Computed values

- monoclinic HfO2 (P21/c), Si on Hf's site next to Ta on Hf's site, charge 0, spin 1/2, about C1 symmetry, nucleus: Ta with 7 O at 1.97 to 2.24 Å, part of the defect, 4.0 Å from the atom with the most spin: DD-PBE0 on HSE06 geometries net spin on the atom (in its Voronoi cell) 0.014 electrons
- 4H-carborundum, rhodium interstitial defect (Rh(i)), 4H polytype, charge 0, spin 1/2, about C1 symmetry, nucleus: Si with 4 C at 1.85 to 2.01 Å and 1 Rh at 2.30 Å, 1.93 Å from the atom with the most spin: r2SCAN on HSE06 geometries net spin on the atom (in its Voronoi cell) -0.002 electrons